r²SCAN run on LaRuZnGa2 (P4/mmm) finished: formation energy per atom = -0.47 eV/atom